Computed values

r²SCAN+U run on NaMnP₂O₇ (space group P2₁) finished: energy above hull = 0.0 meV/atom, density = 3.16 g/cm³